Computed values

Crystal & Symmetry & System & Method & Remark & Result \\
\hline
InBi & No. 129 & -2.4% (100) biaxial strain & LDA & doubtful & density of states within about 0.2 eV of the Fermi energy 0.274 states/eV per atom; avg. Fermi velocity v$_{F}$ 6.112 10⁵ m/s \\
Hf$_{2}$MnCo$_{3}$ & No. 166 & -1% (0001) biaxial strain & HSE06 & - & density of states within about 0.2 eV of the Fermi energy 0.417 states/eV per atom; degree of spin polarisation around E$_{F}$ -11.05 %; highest spin moment of any atom 3.198 μ_B \\
PdPt$_{4}$ & No. 12 & under uniaxial strain of -0.5% in the [010] direction & r²SCAN & - & density of states within about 0.2 eV of the Fermi energy 1.792 states/eV per atom; energy difference ΔE with respect to the unstrained lattice 0.134 meV atom⁻¹; σ$_{uniaxial}$ (tensile > 0) -0.888 GPa \\
Sc6RuSe2 & P-62m & at 6 GPa & v2-sregTM & - & density of states within about 0.2 eV of the Fermi energy 0.933 states/eV per atom \\
ZrNiSi$_{2}$ & No. 31 & - & BEEF-vdW & - & density of states within about 0.2 eV of the Fermi energy 0.304 states/eV per atom \\
CoV & No. 221 & +1% [110] uniaxial strain, lateral dimensions fixed & OFR2 & - & density of states within about 0.2 eV of the Fermi energy 0.709 states/eV per atom; avg. Fermi velocity v$_{F}$ 2.809 10⁵ m/s; degree of spin polarisation around E$_{F}$ 71.62 %; highest spin moment of any atom 1.312 μ_B; energy difference ΔE with respect to the unstrained lattice 0.968 meV atom⁻¹; σ$_{uniaxial}$ (tensile > 0) 3.461 GPa \\
Ba3GeAlSn2 & Imm2 & - & BEEF-vdW & - & density of states within about 0.2 eV of the Fermi energy 0.503 states/eV per atom \\
NbAu$_{4}$ & No. 166 & - & r2SCAN+rVV10 & - & density of states within about 0.2 eV of the Fermi energy 0.464 states/eV per atom \\
Mn$_{3}$FePt$_{4}$ & No. 123 & - & HSE06 & not the ground state & density of states within about 0.2 eV of the Fermi energy 0.247 states/eV per atom; degree of spin polarisation around E$_{F}$ -27.46 %; highest spin moment of any atom 4.285 μ_B \\
Sc$_{4}$CAs$_{2}$ & No. 139 & fixed Sc$_{4}$CSb$_{2}$ cell & OFR2 & - & density of states within about 0.2 eV of the Fermi energy 0.961 states/eV per atom \\
Ca$_{2}$AlGaN$_{2}$ & No. 99 & fixed Ca$_{2}$InGaN$_{2}$ cell & PBEsol & doubtful: the k-mesh, or the interpolation on it, may be too coarse & density of states within about 0.2 eV of the Fermi energy 0.146 states/eV per atom \\
MnCo$_{3}$Pd & No. 44 & -3.6% (010) biaxial strain & HSE06 & - & density of states within about 0.2 eV of the Fermi energy 0.316 states/eV per atom; degree of spin polarisation around E$_{F}$ -28.55 %; highest spin moment of any atom 3.691 μ_B \\
Nb$_{6}$Cr$_{2}$Sn & No. 44 & +3% (001) biaxial strain & r²SCAN & - & density of states within about 0.2 eV of the Fermi energy 1.031 states/eV per atom; energy difference ΔE with respect to the unstrained lattice 23.79 meV atom⁻¹; half-trace of the in-plane stress tensor (compression negative) 7.495 GPa \\
LaRuSnSi & No. 11 & fixed LaRuGeSi cell & SCAN & - & density of states within about 0.2 eV of the Fermi energy 0.347 states/eV per atom \\
Ti$_{2}$HfVN$_{4}$ & No. 160 & - & mBEEF & - & density of states within about 0.2 eV of the Fermi energy 0.491 states/eV per atom \\
ZrRuCoMg & No. 216 & fixed ZrRuCoAl cell & HISS & doubtful: the cells may be in different spin or electronic states, so their differences needn't come from the stated change & density of states within about 0.2 eV of the Fermi energy 0.690 states/eV per atom \\